Computed values

## CNb in Fm$\bar{3}$m, #225, $\mathrm{Cr_{i}}$
r²SCAN results
Bader charge of Cr: 0.81 e
magnetic moment of Cr: 0.7 μB
relaxation volume: 17.9 Å³
shortest Cr-C distance: 1.92 Å
shortest Cr-Nb distance: 2.33 Å

## TiTaN2 in I41/amd, Cr migration by the interstitial mechanism, an ordered alloy
r²SCAN results
Bader charge of Cr (in the lowest state): 0.47 e
magnetic moment of Cr (in the lowest state): 0 μB
relaxation volume (in the lowest state): 18.1 Å³
shortest Cr-N distance (in the lowest state): 1.91 Å
shortest Cr-Ti distance (in the lowest state): 2.07 Å
shortest Cr-Ta distance (in the lowest state): 2.46 Å

## NZr in Fm$\bar{3}$m, #225, Cr hopping between interstitial positions
r²SCAN results
Bader charge of Cr (in the lowest state): 0.56 e
magnetic moment of Cr (in the lowest state): 0 μB
relaxation volume (in the lowest state): 17.2 Å³
shortest Cr-N distance (in the lowest state): 1.94 Å
shortest Cr-Zr distance (in the lowest state): 2.05 Å

## Al$_{3}$Ru$_{2}$ in I4/mmm, #139, vacancy-mediated migration of Cr, Al-site substitutional–vacancy pair, vacancy also on the Al site
r²SCAN results
Bader charge of Cr (at the transition state): 0.62 e
magnetic moment of Cr (at the transition state): 2.01 μB
relaxation volume (at the transition state): -6.6 Å³
shortest Cr-Ru distance (at the transition state): 2.49 Å
shortest Cr-Al distance (at the transition state): 2.57 Å